First-principles data

With PET-OMAD-S+D3(BJ) (machine-learned potential), we obtain for the (010) facet of fergusonite yttrium niobate (C2/c) (5.5 Å film) a surface energy γ of 1.64 J/m².

Calculations on the (10-10) surface of HfN (P63/mmc) (10.9 Å film) with PET-OMAD-S (machine-learned potential) yield a surface energy γ of 2.04 J/m².

With EAM (force field), we obtain for the (11-20) facet of hexagonal CoCu (P-6m2) (5.0 Å film) a surface energy γ of 1.97 J/m².

With DFT-PBE, we obtain for the (010) facet of orthorhombic La<sub>2</sub>OS<sub>2</sub> (Pnma) (6.1 Å film) a surface energy γ of 0.77 J/m².

With DFT-PBEsol, we obtain for the (100) facet of monoclinic HfTiGeSi<sub>3</sub> (C2) (8.6 Å film) a surface energy γ of 1.83 J/m².

With revTPSS, we obtain for the (110) facet of orthorhombic BaSrF<sub>2</sub>Cl<sub>2</sub> (Imma) (6.5 Å film) (remark: doubtful: it includes the strain energy of another functional's geometry) a surface energy γ of 0.44 J/m².

With PET-OMAD-S (machine-learned potential), we obtain for the (10-10) surface of wurtzite CdTe (P63mc) (4.0 Å film) a surface energy γ of 0.22 J/m².

With LDA (VWN), we obtain for the (0001) surface of alpha-Ti (P63/mmc) (7.0 Å film) (remark: doubtful: it includes the strain energy of another functional's geometry) a surface energy γ of 2.21 J/m². In experiments on Ti (P63/mmc), the mean surface energy is 1.7 J/m².

With DFT-PBE, we obtain for the (001) facet of monoclinic CoNiAl<sub>2</sub> (P2<sub>1</sub>) (13.7 Å film) (remark: doubtful: it includes the strain energy of another functional's geometry) a surface energy γ of 2.44 J/m².

Calculations on the (010) facet of orthorhombic lanthanum nickel carbide (Amm2) (6.9 Å film) with DFT-PBE yield a surface energy γ of 1.55 J/m².

Calculations on the (11-20) facet of trigonal In<sub>2</sub>PSb (P3m1) (8.7 Å film) with PET-OMat-S (machine-learned potential) yield a surface energy γ of 0.30 J/m².

With DFT-PBE, we obtain for the (10-10) facet of Fe2P-type Pt<sub>2</sub>Ge (17.6 Å film) (remark: doubtful: it includes the strain energy of another functional's geometry) a surface energy γ of 1.25 J/m².

With optB88-vdW, we obtain for the (11-20) facet of hexagonal Nb<sub>2</sub>CN (P-6m2) (7.4 Å film) (remark: doubtful: it includes the strain energy of another functional's geometry) a surface energy γ of 3.07 J/m².

Calculations on the (010) surface of FeCoB2 (P21/m) (6.0 Å film) with PET-OMat-S (machine-learned potential) yield a surface energy γ of 3.04 J/m².

Calculations on the (100) surface of Ta2Ga3 (P4/m) (15.8 Å film) with DFT-PBEsol yield a surface energy γ of 2.01 J/m².

With PBE+D3(BJ), we obtain for the (110) facet of alpha-lithia (11.5 Å film) a surface energy γ of 1.63 J/m².

With DFT (r2SCAN), we obtain for the (001) surface of PtPdGeSi (P21/m) (12.2 Å film) (remark: doubtful: it includes the strain energy of another functional's geometry) a surface energy γ of 1.11 J/m².

Calculations on the (100) surface of Hf2CSi (Pmn21) (4.8 Å film) with PET-MAD-S 1.6 (machine-learned potential) yield a surface energy γ of 2.56 J/m².

Calculations on the (0001) surface of beta-Si3N4 (P63/m) (4.4 Å film) with SevenNet-l3i5+D3(BJ) (machine-learned potential) yield a surface energy γ of 3.15 J/m². Measurements on Si3N4 (phase not stated) find a mean surface energy of 1.8 J/m² (clean powder).

Calculations on the (11-20) facet of hexagonal SrAlGe (P-6m2) (10.7 Å film) with DFT (r2SCAN) yield a surface energy γ of 0.86 J/m².

With EAM (force field), we obtain for the (111) surface of L12 AgPt3 (Pm-3m) (9.1 Å film) a surface energy γ of 1.86 J/m².

With PBE+D3, we obtain for the (11-20) surface of hexagonal Li3P (P63/mmc) (8.5 Å film) (remark: doubtful: it includes the strain energy of another functional's geometry) a surface energy γ of 0.98 J/m².

Calculations on the (001) facet of rutile (titania) (5.9 Å film) with DFT-PBE yield a surface energy γ of 0.87 J/m². Measurements on TiO2 (rutile, P42/mnm) find a mean surface energy of 2.2 J/m² (anhydrous surface).

With DFT-PBE, we obtain for the (010) facet of monoclinic In<sub>3</sub>GaP<sub>2</sub>As<sub>2</sub> (Cm) (8.3 Å film) (remark: doubtful: it includes the strain energy of another functional's geometry) a surface energy γ of 0.51 J/m².